Task: estimate the r²SCAN result for a vacancy of O next to a vacancy of Zr in HfZrO4 (Pc) (an ordered alloy).
Answer: transition level ε(-3/-2) measured from the VBM 4.17 eV and transition level ε(-4/-3) measured from the VBM 4.56 eV

Q: What does r2SCAN with HSE06 band edges give for Al_Ge in stannite copper cadmium germanium selenide (I-42m)?
A: The acceptor ionization energy (-1/0) is 0.05 eV and the transition level ε(-1/0) measured down from the CBM is 0.80 eV.

Task: estimate the r²SCAN result for the Va_Ga-Ge_Ga complex in β-gallium sesquioxide (C2/m).
Answer: transition level ε(-2/0) measured from the VBM 0.76 eV

Task: estimate the HSE result for Sb_i in monoclinic indium antimonate (InSbO4) (P21/c) (remark: further charges may be stable).
Answer: transition level ε(0/+1) measured from the VBM 2.71 eV and donor ionization energy (0/+1) 0.02 eV

Task: estimate the DD-RSH-CAM result for H_i in triclinic strontium molybdenum nitride Sr5Mo2N7 (P-1).
Answer: transition level ε(-1/+1) measured from the VBM 1.43 eV and transition level ε(-1/+1) measured down from the CBM 1.23 eV

Q: What does r2SCAN+rVV10 with HSE06 band edges give for Te_Zn in monoclinic mercury zinc telluride HgZn2Te3 (Cc) (Wyck. 4a, frac. coords. 0.0 0.42 0.0)?
A: The transition level ε(+1/+2) measured from the VBM is 0.14 eV, the transition level ε(+1/+2) measured down from the CBM is 1.30 eV, the transition level ε(0/+1) measured from the VBM is 0.48 eV, the donor ionization energy (0/+1) is 0.95 eV, the transition level ε(-2/0) measured from the VBM is 1.07 eV and the transition level ε(-2/0) measured down from the CBM is 0.37 eV.

Q: What does HSE give for interstitial H in CdMoTeO6 (P-421m)?
A: The transition level ε(0/+1) measured from the VBM is 2.93 eV and the donor ionization energy (0/+1) is 1.39 eV.

Task: estimate the r²SCAN result for F on O's site next to Sr on Hf's site in monoclinic HfO2 (P21/c) (remark: the host may rearrange around F_O–Sr_Hf(+2); a lower state of F_O–Sr_Hf(+2) may be missing; the host may rearrange around F_O–Sr_Hf(+1)).
Answer: transition level ε(+1/+2) measured from the VBM -0.58 eV

Q: What does HSE give for Va_Ta in rhombohedral lithium tantalum niobium oxide Li4Ta3NbO12 (R3) (Wyck. 3a, frac. coords. 0 0 0.39)?
A: The transition level ε(+2/+3) measured from the VBM is 1.52 eV, the transition level ε(+2/+3) measured down from the CBM is 3.66 eV, the transition level ε(-5/0) measured from the VBM is 2.38 eV and the transition level ε(-5/0) measured down from the CBM is 2.81 eV.

Q: What does r2SCAN+rVV10 with HSE06 band edges give for O on Bi's site in Sr2ZnBiP (P21/m)?
A: The transition level ε(-1/+1) measured from the VBM is 0.25 eV, the transition level ε(-1/+1) measured down from the CBM is 0.59 eV, the transition level ε(-2/-1) measured from the VBM is 0.54 eV and the transition level ε(-2/-1) measured down from the CBM is 0.30 eV.

Task: estimate the r2SCAN with HSE06 band edges result for Mg on Al's site in Cu3GaAl2Se6 (C2) (site 2b at 0 0.75 0.5).
Answer: acceptor ionization energy (-1/0) 0.08 eV and transition level ε(-1/0) measured down from the CBM 1.83 eV

When GaN (P63mc) is measured, the defect level below the conduction band is 17 meV, or 0.017 eV (for Si, donor, activation energy, approximate) and the defect level below the conduction band is 0.02 eV (for Si, donor, activation energy, Hall effect).
Task: estimate the HSE result for Si_Ga in cubic gallium mononitride.
Answer: transition level ε(0/+1) measured from the VBM 2.98 eV and donor ionization energy (0/+1) 0.03 eV

Task: estimate the r2SCAN+rVV10 with HSE06 band edges result for Li_Cd in tetragonal mercury cadmium telluride HgCdTe2 (P-4m2).
Answer: acceptor ionization energy (-1/0) 0.02 eV and transition level ε(-1/0) measured down from the CBM 0.70 eV

Q: What does HSE give for Ni_Li in tetragonal Ag2LiPS4 (I-42m)?
A: The transition level ε(0/+1) measured from the VBM is 0.62 eV and the donor ionization energy (0/+1) is 2.15 eV.

Task: estimate the HSE result for the Sc_Si-Ga_Si complex in 4H-carborundum.
Answer: acceptor ionization energy (-1/0) 0.34 eV, transition level ε(-1/0) measured down from the CBM 2.80 eV, transition level ε(-2/-1) measured from the VBM 1.21 eV and transition level ε(-2/-1) measured down from the CBM 1.93 eV

Task: estimate the r2SCAN with HSE06 band edges result for Li_Zn in cubic magnesium zinc sulfide MgZn3S4 (P-43m) (remark: further charges may be stable).
Answer: acceptor ionization energy (-1/0) 0.50 eV and transition level ε(-1/0) measured down from the CBM 3.07 eV